First-principles data

According to PBEsol+DMFT, Pb substituting for Sn in Mn4SnSb3 (space group P-6m2) (1 in 4) has a largest lasting moment of a d shell in the paramagnet of 2.934 μB and a largest instantaneous moment of a d shell of 3.201 μB.
According to PBEsol+DMFT, the (10-10) facet of V-Al compound VAl5 (space group P6322) (t_film = 4.2 Å) has a largest lasting moment of a d shell in the paramagnet of 2.886 μB and a largest instantaneous moment of a d shell of 3.226 μB.
At the PBEsol+DMFT level, the (1 0 1) facet of LaCr2P2 (lanthanum chromium phosphide) (space group I4/mmm) (t_film = 3.6 Å) shows a largest lasting moment of a d shell in the paramagnet of 1.387 μB, a largest instantaneous moment of a d shell of 2.476 μB and a mass enhancement of the quasiparticles of 2.362.
According to PBEsol+DMFT, Nb at the Ag position in wurtz-stannite Ag2CdSiS4 (sublattice concentration 1/8) has a largest lasting moment of a d shell in the paramagnet of 3.149 μB and a largest instantaneous moment of a d shell of 3.324 μB.
At the PBEsol+DMFT level, a (100) slab of Mn-Hg compound Mn2Hg5 (roughly 10 Å in thickness, outermost Hg sites occupied by Ag) shows a largest lasting moment of a d shell in the paramagnet of 3.803 μB and a largest instantaneous moment of a d shell of 3.864 μB.
At the PBEsol+DMFT level, MgNi2O4 (magnesium nickel oxide) (space group C2/m) shows a largest lasting moment of a d shell in the paramagnet of 1.264 μB and a largest instantaneous moment of a d shell of 1.541 μB.
At the PBEsol+DMFT level, MnBi2S4 (manganese bismuth sulfide) (space group C2/m) (remark: not the ground state) shows a largest lasting moment of a d shell in the paramagnet of 4.779 μB and a largest instantaneous moment of a d shell of 4.802 μB.
At the PBEsol+DMFT level, CrMn2Co (space group Fm-3m) shows a largest lasting moment of a d shell in the paramagnet of 2.953 μB and a largest instantaneous moment of a d shell of 3.300 μB.
At the PBEsol+DMFT level, the (1 0 0) facet of NiTe (nickel(II) telluride) (space group I4/m) (t_film = 4.5 Å) shows a largest lasting moment of a d shell in the paramagnet of 0.316 μB, a largest instantaneous moment of a d shell of 1.012 μB and a mass enhancement of the quasiparticles of 1.657.
At the PBEsol+DMFT level, the Mo-Co-Ni compound MoCo2Ni (space group I-4m2) shows a largest lasting moment of a d shell in the paramagnet of 0.412 μB and a largest instantaneous moment of a d shell of 1.768 μB.
At the PBEsol+DMFT level, Zn substituting for Cu in Cu2FeGeSe4 (space group Fmm2) (1 in 8) shows a largest lasting moment of a d shell in the paramagnet of 2.994 μB and a largest instantaneous moment of a d shell of 3.094 μB.
According to PBEsol+DMFT, Nb at the Si position in β-YDS (space group C2/m) (sublattice concentration 1/6) has a largest lasting moment of a d shell in the paramagnet of 0.866 μB and a largest instantaneous moment of a d shell of 1.501 μB.
At the PBEsol+DMFT level, a neutral P vacancy defect in CaRuFeP2 (calcium ruthenium iron phosphide) (space group I-4m2) (cell size N_atoms = 25) shows a largest lasting moment of a d shell in the paramagnet of 0.891 μB and a largest instantaneous moment of a d shell of 1.869 μB.
At the PBEsol+DMFT level, TiW3O8 (titanium tungsten oxide) (space group P2) shows a largest lasting moment of a d shell in the paramagnet of 0.105 μB, a largest instantaneous moment of a d shell of 1.216 μB and a mass enhancement of the quasiparticles of 1.037.
At the PBEsol+DMFT level, Ca1 Cu3 Ge2 O12 Si2 (space group C2/m) shows a largest lasting moment of a d shell in the paramagnet of 0.865 μB and a largest instantaneous moment of a d shell of 0.940 μB.
According to PBEsol+DMFT, HfZrVTe2Se4 (space group P1) has a largest lasting moment of a d shell in the paramagnet of 1.518 μB, a largest instantaneous moment of a d shell of 2.216 μB and a mass enhancement of the quasiparticles of 2.332.